DFT results

When the reaction O-H* + SiH3Me → O-SiH2Me* + H2 (SiH3Me = methylsilane) on amorphous HfO2 with 6.7 OH per nm² (1.19 nm² cell, gas at 10 Pa) is calculated with transition-state theory on rev-vdW-DF2//r2SCAN+rVV10 (remark: this method missed its lab check on sticking probabilities; one patch of a glass that a learned potential made; other bonds change too), the Arrhenius activation energy of the reaction from the adsorbed state (250 °C) is 0.53 eV, the log10 of the rate constant of the reaction from the adsorbed state in s⁻¹ (250 °C) is 5.9, the log10 of the reverse rate constant in s⁻¹ (250 °C) is 1.6 and the log10 of the reaction probability per collision (250 °C) is -6.0.
When the reaction Mo(NMe2)4 → C8H23MoN4* + H* (by C-H scission; Mo(NMe2)4 = tetrakis(dimethylamido)molybdenum) on Cu (111), bare (surface cell area 0.88 nm², p = 10 Pa) is calculated with transition-state theory on rev-vdW-DF2//r2SCAN+rVV10 (remark: this method missed its lab check on sticking probabilities; crowded by its periodic images; with estimated vibrations), the Arrhenius activation energy of the reaction from the adsorbed state (250 °C) is 0.59 eV, the log10 of the rate constant of the reaction from the adsorbed state in s⁻¹ (250 °C) is 8.1, the log10 of the reverse rate constant in s⁻¹ (250 °C) is 10.0 and the log10 of the reaction probability per collision (250 °C) is -2.8.
When the reaction Ru(tmm)(CO)3 → Ru(tmm)(CO)2* + CO* (Ru(tmm)(CO)3 = tricarbonyl(trimethylenemethane)ruthenium) at a full inhibitor layer of CF3COOH (bound by CF3COOH → C2O2F3* + ½ H2; 5.6 per nm²) on clean TiN(100) (surface cell area 1.78 nm², p = 10 Pa) is calculated with transition-state theory on r2SCAN+rVV10 (remark: not checked against measurements; from a constrained structure, not a true saddle; its electronic state is in doubt; with estimated vibrations), the Arrhenius activation energy of the reaction from the adsorbed state (250 °C) is 5.60 eV, the log10 of the prefactor of the reaction from the adsorbed state in s⁻¹ (250 °C) is 11.3 and the log10 of the rate constant of the reaction from the adsorbed state in s⁻¹ (250 °C) is -42.7.
When the reaction N-H* + HfCl4 → N-HfCl3* + HCl at a full inhibitor layer of dichlorodimethylsilane (bound by SiMe2Cl2 + H* → SiC2H6Cl* + HCl; 2.6 per nm²), less one molecule per cell, on amorphous Si3N4 with 4.3 NH2 and 4.3 NH per 100 Å² of surface (surface cell area 1.16 nm², p = 10 Pa) is calculated with transition-state theory on ωB97M-V//r2SCAN+rVV10 (remark: not checked against measurements; from a constrained structure, not a true saddle; its edge-sharing tetrahedra may be unusually reactive; one patch of a glass that a learned potential made; the products lie above the transition state; the slab has a lower form; with estimated vibrations), the Arrhenius activation energy of the reaction from the adsorbed state (250 °C) is 1.21 eV, the log10 of the rate constant of the reaction from the adsorbed state in s⁻¹ (250 °C) is 1.4 and the log10 of the reaction probability per collision (250 °C) is -0.1.
We ran transition-state theory on ωB97M-V//r2SCAN+rVV10 on the reaction OMe* + aniline → NHPh* + MeOH on (101) face of α-cristobalite (SiO2) bearing 4.9 OCH3 groups per square nanometer (surface cell area 1.63 nm², p = 10 Pa) (remark: r2SCAN+rVV10 missed its lab check on sticking probabilities) and found that its Arrhenius activation energy of the reaction from the adsorbed state (250 °C) is 1.92 eV, its log10 of the rate constant of the reaction from the adsorbed state in s⁻¹ (250 °C) is -8.0, its log10 of the reverse rate constant in s⁻¹ (250 °C) is -3.4 and its log10 of the reaction probability per collision (250 °C) is -19.7.
We ran transition-state theory on rev-vdW-DF2//r2SCAN+rVV10 on the reaction [O]* + MoO2Cl2 → Cl* + [O]MoO2Cl* at a full inhibitor layer of butanoic acid (bound by nPrCOOH → C4H7O* + O* + ½ H2; 3.9 per nm²) on Mo (110), bare (surface cell area 1.54 nm², p = 10 Pa) (remark: not checked against measurements; with estimated vibrations) and found that its Arrhenius activation energy of the reaction from the adsorbed state (400 °C) is 0.68 eV, its log10 of the rate constant of the reaction from the adsorbed state in s⁻¹ (400 °C) is 8.1, its log10 of the reverse rate constant in s⁻¹ (400 °C) is 3.8 and its log10 of the forward rate per site in s⁻¹, ignoring the reverse reaction (400 °C) is 0.0.
We ran transition-state theory on r2SCAN+rVV10 on the reaction C6H11O* + H2 → C6H12O + H* at a full inhibitor layer of 3-hexyne (bound by hexyne + H* → C6H11*; 2.7 per nm²) on a-TiO2 with a surface OH coverage of 4.1 per nm² (surface cell area 1.46 nm², p = 10 Pa) (remark: this method missed its lab check on layers' densities and losses; one patch of a glass that a learned potential made) and found that its Arrhenius activation energy of the reaction from the adsorbed state (250 °C) is 1.48 eV, its log10 of the prefactor of the reaction from the adsorbed state in s⁻¹ (250 °C) is 10.1, its log10 of the rate constant of the reaction from the adsorbed state in s⁻¹ (250 °C) is -4.2, its log10 of the reverse rate constant in s⁻¹ (250 °C) is 11.6, its Arrhenius activation energy of desorption of the gaseous product (250 °C) is 0.79 eV and its log10 of the prefactor of desorption of the gaseous product in s⁻¹ (250 °C) is 18.1.
We ran transition-state theory on HSE06-D3(BJ)//r2SCAN+rVV10 on the reaction Si-H* + RuCpEt(CO)2 → Si-RuEt(CO)2* + CpH (RuCpEt(CO)2 = dicarbonyl(cyclopentadienyl)(ethyl)ruthenium) on 2×1-reconstructed Si(100) with both atoms of each dimer terminated by one H apiece (surface cell area 1.18 nm², p = 10 Pa) (remark: r2SCAN+rVV10 missed its lab check on sticking probabilities) and found that its Arrhenius activation energy of the reaction from the adsorbed state (250 °C) is 1.80 eV, its log10 of the rate constant of the reaction from the adsorbed state in s⁻¹ (250 °C) is -4.1, its log10 of the reverse rate constant in s⁻¹ (250 °C) is 6.4 and its log10 of the reaction probability per collision (250 °C) is -16.5.
We ran transition-state theory on rev-vdW-DF2//r2SCAN+rVV10 on the reaction Hf(OtBu)4 → Hf(OtBu)3* + OtBu* (Hf(OtBu)4 = tetrakis(tert-butoxo)hafnium) at a full inhibitor layer of aniline (bound by aniline → C6H6N* + ½ H2; 1.9 per nm²), less one molecule per cell, on bare Ru(0001) (1.57 nm² cell, gas at 10 Pa) (remark: not checked against measurements; with estimated vibrations) and found that its Arrhenius activation energy of the reaction from the adsorbed state (250 °C) is 0.63 eV, its log10 of the rate constant of the reaction from the adsorbed state in s⁻¹ (250 °C) is 7.0, its log10 of the reverse rate constant in s⁻¹ (250 °C) is 6.2 and its log10 of the forward rate per site in s⁻¹, ignoring the reverse reaction (250 °C) is 0.1.
When the reaction Ru(EtCp)2 → C14H17Ru* + H* (by C-H scission; Ru(EtCp)2 = bis(ethylcyclopentadienyl)ruthenium) at a full inhibitor layer of (dimethylamino)trimethylsilane (bound by SiMe3(NMe2) + H* → SiC3H9* + C2H7N; 2.5 per nm²) on disordered RuO2 layer on Ru(0001), with 3.8 OH per nm² (a model of ruthenium's native oxide) (surface cell area 1.57 nm², p = 10 Pa) is calculated with transition-state theory on rev-vdW-DF2//r2SCAN+rVV10 (remark: not checked against measurements; from a constrained structure, not a true saddle; its electronic state is in doubt; one patch of a glass that a learned potential made; with estimated vibrations), the Arrhenius activation energy of the reaction from the adsorbed state (250 °C) is 2.72 eV, the log10 of the rate constant of the reaction from the adsorbed state in s⁻¹ (250 °C) is -13.6 and the log10 of the forward rate per site in s⁻¹, ignoring the reverse reaction (250 °C) is -22.7.
When the reaction Hf(NMe2)4 → C8H23HfN4* + H* (by C-H scission; Hf(NMe2)4 = tetrakis(dimethylamido)hafnium) at a full inhibitor layer of aniline (bound by aniline → C6H6N* + ½ H2; 2.0 per nm²) on Co (0001), bare (surface cell area 1.47 nm², p = 10 Pa) is calculated with transition-state theory on rev-vdW-DF2//r2SCAN+rVV10 (remark: not checked against measurements; an unconfirmed saddle; the inhibitors move aside, over an unknown barrier; with estimated vibrations), the Arrhenius activation energy of the reaction from the adsorbed state (250 °C) is 0.69 eV, the log10 of the rate constant of the reaction from the adsorbed state in s⁻¹ (250 °C) is 3.3, the log10 of the reverse rate constant in s⁻¹ (250 °C) is 11.2 and the log10 of the reaction probability per collision (250 °C) is -7.6.
We ran transition-state theory on rev-vdW-DF2//r2SCAN+rVV10 on the reaction Ru(tmm)(CO)3 → Ru(tmm)(CO)2* + CO (Ru(tmm)(CO)3 = tricarbonyl(trimethylenemethane)ruthenium) at a full inhibitor layer of (dimethylamino)trimethylsilane (bound by SiMe3(NMe2) + H* → SiC3H9* + C2H7N; 2.7 per nm²) on amorphous Al2O3 with 7.2 OH per nm² (1.11 nm² cell, gas at 10 Pa) (remark: not checked against measurements; a higher saddle may lie on the way; from a constrained structure, not a true saddle; one patch of a glass that a learned potential made; the slab has a lower form; with estimated vibrations) and found that its Arrhenius activation energy of the reaction from the adsorbed state (250 °C) is 3.43 eV, its log10 of the rate constant of the reaction from the adsorbed state in s⁻¹ (250 °C) is -19.7 and its log10 of the reaction probability per collision (250 °C) is -32.8.
We ran transition-state theory on rev-vdW-DF2//r2SCAN+rVV10 on the reaction HfCp(OMe)3 → C8H13HfO3* + H* (by C-H scission; HfCp(OMe)3 = (cyclopentadienyl)trimethoxohafnium) at a full inhibitor layer of (dimethylamino)trimethylsilane (bound by SiMe3(NMe2) → SiC5H14N* + ½ H2; 2.0 per nm²) on W (110), bare (surface cell area 1.48 nm², p = 10 Pa) (remark: not checked against measurements; the inhibitors move aside, over an unknown barrier; with estimated vibrations) and found that its Arrhenius activation energy of the reaction from the adsorbed state (250 °C) is 0.83 eV, its log10 of the rate constant of the reaction from the adsorbed state in s⁻¹ (250 °C) is -0.9, its log10 of the reverse rate constant in s⁻¹ (250 °C) is 1.3 and its log10 of the reaction probability per collision (250 °C) is -14.6.
When the reaction OH* + AcOH → OAc* + H2O (AcOH = acetic acid) on model native oxide of W: a-WO3, 4.1 OH nm⁻² (surface cell area 1.46 nm², p = 10 Pa) is calculated with transition-state theory on optB88-vdW//r2SCAN+rVV10 (remark: r2SCAN+rVV10 missed its lab check on sticking probabilities; from a constrained structure, not a true saddle; one patch of a glass that a learned potential made; with estimated vibrations), the Arrhenius activation energy of the reaction from the adsorbed state (250 °C) is 1.20 eV, the log10 of the rate constant of the reaction from the adsorbed state in s⁻¹ (250 °C) is 2.5 and the log10 of the reaction probability per collision (250 °C) is -4.6.
We ran transition-state theory on rev-vdW-DF2//r2SCAN+rVV10 on the reaction Ru(tmm)(CO)3 → Ru(tmm)(CO)2* + CO (Ru(tmm)(CO)3 = tricarbonyl(trimethylenemethane)ruthenium) at a full inhibitor layer of acetylacetone (enol) (bound by Hacac + OH* → C5H7O2* + H2O; 3.0 per nm²), less one molecule per cell, on hydroxylated m-ZrO2(-111) slab carrying 4.5 bridging OH per nm² (surface cell area 1.33 nm², p = 10 Pa) (remark: not checked against measurements; a spectator ligand has slipped on or left its metal; the reference layer relaxed to a lower form; with estimated vibrations) and found that its Arrhenius activation energy of the reaction from the adsorbed state (250 °C) is 2.09 eV, its log10 of the rate constant of the reaction from the adsorbed state in s⁻¹ (250 °C) is -7.2, its log10 of the reverse rate constant in s⁻¹ (250 °C) is 10.4 and its log10 of the reaction probability per collision (250 °C) is -21.1.